crystal & space group & system & functional & compression modulus [GPa] \\
\hline
Ga6As4BiSb & P-4m2, #115 & 1/1 superlattice & MACE-MPA-0 (machine-learned potential) & 51 \\
MgFeS2O8 & Amm2 & 2 + 2 superlattice & MACE-MPA-0 (machine-learned potential) & 64 \\